trigonal HfGe2SiO8 in P3m1, no. 156 was studied in GGA-PBEsol, where its density equals 3.024 g/cm³, its mean distance to the nearest neighbour equals 1.697 Å, its lattice constant a equals 5.695 Å, its lattice constant c equals 9.381 Å and its mean distance from the Hf site to its 4 nearest neighbours equals 1.918 Å.
tetragonal HgIn2S4 (mercury indium sulfide) in P-42m, no. 111 was studied in GGA-PBE, where its density equals 4.904 g/cm³, its mean distance to the nearest neighbour equals 2.520 Å, its lattice constant a equals 5.655 Å, its lattice constant c equals 5.914 Å and its mean distance from the In site to its 4 nearest neighbours equals 2.508 Å. In experiments on HgIn2S4 (spinel, Fd-3m), the density is 5.815 g/cm³ (calculated from lattice parameter, X-ray density).
tetragonal Rb5Cl4I in P4/mmm, no. 123 was studied in GGA-PBE, where its density equals 2.905 g/cm³, its mean distance to the nearest neighbour equals 3.398 Å, its lattice constant a equals 9.713 Å, its lattice constant c equals 4.218 Å and its mean distance from the Rb site to its first shell of neighbours equals 3.507 Å.
ZnTe in F-43m (+1% biaxial strain in the (110) plane) was studied in GGA-PBEsol, where its density equals 5.668 g/cm³, its mean distance to the nearest neighbour equals 2.633 Å, its shortest distance from Zn to its first shell of neighbours equals 2.633 Å, its longest distance from Zn to its first shell of neighbours equals 2.643 Å and its strain normal to the (110) plane equals -0.692 %. Experiment gives unstrained ZnTe (cubic, F-43m) a density of 5.67 g/cm³ (single crystal).
tetragonal CsNaPb2Cl6 in P4/mmm, no. 123 was studied in GGA-PBEsol, where its density equals 3.717 g/cm³, its mean distance to the nearest neighbour equals 3.012 Å, its lattice constant a equals 5.586 Å, its lattice constant c equals 11.21 Å and its mean distance from the Cl site to its 2 nearest neighbours equals 2.798 Å.
Within rev-vdW-DF2, Ge2AsF in Pmn21 is found to have a density of 4.815 g/cm³, a mean distance to the nearest neighbour of 2.329 Å, a lattice constant a of 3.683 Å, a lattice constant b of 9.246 Å, a lattice constant c of 4.845 Å and a mean distance from the Ge site to its first shell of neighbours of 2.368 Å.
tetragonal B3PSb2 in I-4m2, no. 119 was studied in GGA-PBEsol, where its density equals 5.463 g/cm³, its mean distance to the nearest neighbour equals 2.131 Å, its lattice constant a equals 3.520 Å, its lattice constant c equals 15.06 Å and its mean distance from the B site to its 4 nearest neighbours equals 2.165 Å.
Within GGA-PBE, wurtzite copper(I) bromide is found to have a density of 5.093 g/cm³, a mean distance to the nearest neighbour of 2.471 Å, a lattice constant a of 4.033 Å, a lattice constant c of 6.640 Å and a mean distance from the Br site to its 4 nearest neighbours of 2.477 Å. In the lab, it shows a = 4.06 Å (hP4). In the lab, CuBr (F-43m) shows a density of 5.05 g/cm³.
Within GGA-PBE, monoclinic In2BAlN4 in Pm, no. 6 is found to have a density of 5.556 g/cm³, a mean distance to the nearest neighbour of 1.800 Å, a lattice constant a of 5.332 Å, a lattice constant b of 3.290 Å, a lattice constant c of 5.512 Å and a β of the conventional cell of 91.34 °.
Within GGA-PBEsol, trigonal Ga2Al4NAs5 in P3m1, no. 156 is found to have a density of 4.220 g/cm³, a mean distance to the nearest neighbour of 2.316 Å, a lattice constant a of 3.894 Å, a lattice constant c of 19.06 Å and a mean distance from the As site to its 4 nearest neighbours of 2.427 Å.
Within r²SCAN, Ba2OsAlSe6 in Fm-3m is found to have a density of 6.366 g/cm³, a mean distance to the nearest neighbour of 2.710 Å, a lattice constant a of 10.03 Å and a mean distance from the Se site to its 2 nearest neighbours of 2.506 Å.
trigonal TaW2MoSe8 in P3m1, no. 156 was studied in PBE+D3(BJ), where its density equals 8.744 g/cm³, its mean distance to the nearest neighbour equals 2.549 Å, its lattice constant a equals 3.317 Å, its lattice constant c equals 25.43 Å and its mean distance from the Ta site to its 6 nearest neighbours equals 2.574 Å.
Within PBE+D3(BJ), trigonal Al2SeS in P-3m1, no. 164 (P3m1 ordering, 0% unlike pairs) is found to have a density of 2.984 g/cm³ and a mean distance to the nearest neighbour of 2.382 Å.
Within GGA-PBE, rhombohedral TiSiC2 in R3m, no. 160 is found to have a density of 3.506 g/cm³, a mean distance to the nearest neighbour of 1.939 Å, a lattice constant a of 3.192 Å, a lattice constant c of 16.11 Å and a mean distance from the Ti site to its 4 nearest neighbours of 2.026 Å.
Within GGA-PBEsol, tetragonal Y2Al3N5 in I4/mmm, no. 139 is found to have a density of 4.869 g/cm³, a mean distance to the nearest neighbour of 1.991 Å, a lattice constant a of 3.243 Å, a lattice constant c of 21.32 Å and a mean distance from the Al site to its 6 nearest neighbours of 2.181 Å.
monoclinic YAlGa2N4 in Cm, no. 8 was studied in GGA-PBE, where its density equals 5.962 g/cm³, its mean distance to the nearest neighbour equals 2.075 Å, its lattice constant a equals 10.30 Å, its lattice constant b equals 3.115 Å, its lattice constant c equals 5.473 Å and its β of the conventional cell equals 98.78 °.
SnZnTe2 in R-3m was studied in GGA-PBEsol, where its density equals 6.888 g/cm³, its mean distance to the nearest neighbour equals 2.929 Å, its lattice constant a equals 4.205 Å, its lattice constant c equals 20.74 Å and its mean distance from the Sn site to its 6 nearest neighbours equals 3.096 Å.
AsSb3STe2Se3 in Cm was studied in PBE+D3(BJ), where its density equals 5.916 g/cm³, its mean distance to the nearest neighbour equals 2.643 Å, its lattice constant a equals 14.36 Å, its lattice constant b equals 3.983 Å, its lattice constant c equals 9.540 Å and its β of the conventional cell equals 97.31 °.
Within GGA-PBE, tetragonal HfWO4 in P4/mmm, no. 123 is found to have a density of 11.28 g/cm³, a mean distance to the nearest neighbour of 2.151 Å, a lattice constant a of 3.572 Å, a lattice constant c of 4.919 Å and a mean distance from the W site to its 4 nearest neighbours of 2.143 Å.
tetragonal GeSn3O4 in P4mm, no. 99 was studied in rVV10, where its density equals 5.751 g/cm³, its mean distance to the nearest neighbour equals 2.215 Å, its lattice constant a equals 3.834 Å, its lattice constant c equals 9.680 Å and its mean distance from the Ge site to its 4 nearest neighbours equals 2.152 Å.
Within GGA-PBE, tetragonal CaNi2GaSi in I4mm, no. 107 is found to have a density of 5.183 g/cm³, a mean distance to the nearest neighbour of 2.479 Å, a lattice constant a of 4.062 Å, a lattice constant c of 9.913 Å and a mean distance from the Ca site to its 22 nearest neighbours of 3.383 Å.
Within PBE+D3(BJ), WNbSe2Te2 in P3m1 is found to have a density of 8.413 g/cm³, a mean distance to the nearest neighbour of 2.631 Å, a lattice constant a of 3.451 Å, a lattice constant c of 13.20 Å and a mean distance from the Nb site to its 6 nearest neighbours of 2.680 Å.
rhombohedral NiAgAl2 in R-3m, no. 166 was studied in GGA-PBEsol, where its density equals 6.464 g/cm³, its mean distance to the nearest neighbour equals 2.547 Å, its lattice constant a equals 2.809 Å, its lattice constant c equals 24.87 Å and its mean distance from the Al site to its 12 nearest neighbours equals 2.722 Å.
Within GGA-PBEsol, cubic Cu2O (cuprous oxide) in Pn-3m, no. 224 (biaxial ε∥ = -1.2%, (110) plane) is found to have a density of 6.284 g/cm³, a mean distance to the nearest neighbour of 1.832 Å, a shortest distance from O to its first shell of neighbours of 1.831 Å, a longest distance from O to its first shell of neighbours of 1.833 Å and a strain normal to the (110) plane of 2.208 %. Measurements on unstrained Cu2O (Pn-3m) find a density of 6 g/cm³ (293 to 298 K).